Calculated properties

Calculations on TlPr2MnTe5 [P1, triclinic] with r2SCAN meta-GGA (remark: 4f moments left out) yield a magnetic moment of 0.00 μB/atom.